Q: What does r²SCAN give for an O atom (bonded to 4 In; 3.32 Å from the defect) at an O vacancy (charge +2; the missing O was bonded to 1 In and 2 Zn; nearest metals In at 2.4 Å, Zn at 2.4 Å, Zn at 2.7 Å, In at 3.6 Å and In at 3.7 Å) in amorphous InZnO_x (In/Zn = 5/1) (remark: not checked against measurements; a learned potential made the glass; without the cell's charged background, about 0.2 eV higher per unit of positive charge; with the core hole its sign may differ)?
A: The ΔE_B(O 1s, initial state) with respect to the pristine-film O average is 0.31 eV and the initial-state ΔBE(O 1s) vs. the same atom without the defect is -0.07 eV.